Simulation summary

At the CHGNet 0.3.0 (machine-learned potential) level, CdZnO2 [P-4m2] (-0.75% uniaxial strain along [100]) shows a cell volume per atom of 14.6 Å^3/atom.

According to SevenNet-0 (machine-learned potential), NbTaAg2O6 [#38] has a lowest zone-center optical phonon frequency (negative if imaginary) of 43.12 cm⁻¹.

At the DFT-LDA level, Pb2SSe [#129] (+0.75% shear strain between [100] and [001]) (remark: without LO-TO splitting) shows a highest optical phonon frequency at Γ of 184 cm⁻¹.

At the r2SCAN+D3(BJ) level, 2H-SnS2 [#164] (remark: doubtful: it includes the strain energy of another functional's geometry) shows a formation energy per atom of -0.59 eV/atom. As measured, it has a formation enthalpy of -148 kJ/mol (CdI2 type).

At the PET-MAD-S 1.6 (machine-learned potential) level, WNbO4 [#65] shows a cell volume per atom of 11.4 Å^3/atom.

At the SCAN level, AlGaSc2O6 [#187] (-2.25% uniaxial strain along [1-100], other dimensions held) shows an electron effective mass m* of 0.59 m_0.

At the DFT (PBE) level, InGaSb2 [#156] shows a density of states N(E) averaged over approximately EF ± 0.2 eV of 0.021 states/eV per atom.

According to DFT-LDA, tiemannite (HgSe) (-1.2% biaxial strain in the (001) plane) has a total energy per atom referenced to zero strain of 0.977 meV/atom and a mean in-plane stress (negative in compression) of -0.476 GPa.

According to GW (G₀W₀@PBE), rorisite (CaFCl) [P4/nmm] has a calculated lowest direct bandgap of 9.036 eV.

At the MACE-MPA-0 (machine-learned potential) level, Hg2Cd2O3S [P4/mmm] shows a cell volume per atom of 16.5 Å^3/atom.

According to DFT (PBE), TaNbC2 [Pmm2] (on the lattice of TaNbN2) has a density of states N(E) averaged over approximately EF ± 0.2 eV of 0.711 states/eV per atom and an average Fermi velocity of 3.975 10⁵ m/s.

According to r2SCAN meta-GGA, cubic perovskite CsCdF3 [Pm-3m] (-1% biaxial strain in the (001) plane) (remark: without LO-TO splitting) has a highest optical phonon frequency at Γ of 414 cm⁻¹.